Simulation summary

We ran DFT (LDA) on Nb2SbO7F (space group Amm2) (remark: doubtful: the cell and its end members may not have kept one structure) and found that its energy of mixing from Sb3O7F and Nb3O7F in the Cmmm structure is 22.97 meV/atom.